Q: What does r²SCAN give for an O atom (bonded to 1 In and 2 Ga; 2.76 Å from the defect) at an O vacancy (charge 0; the missing O was bonded to 2 In, 1 Ga and 1 Zn; nearest metals Ga at 1.4 Å, Zn at 1.6 Å, In at 2.5 Å, In at 2.9 Å and Ga at 3.1 Å) in amorphous InGaZnO₄ with a low mass density of 5.53 g cm⁻³ (remark: such values missed their lab check; a learned potential made the glass)?
A: The quadrupole coupling C_Q of ¹⁷O is 5.62 MHz and the field-gradient asymmetry η is 0.68.